| Compound | Space group | Case | Theory | Maximum distance from Fr to its first-shell neighbors [Å] |
|---|---|---|---|---|
| Fr3CsPt2H4 | Amm2 | ε_biax = +1.5% in the (100) plane | hybrid DFT (HSE06) | 3.740 |